Hf₅YN₆(010) slab (space group C2/m), 4.8 Å thin film by r²SCAN+SOC -> work function Φ 3.64 eV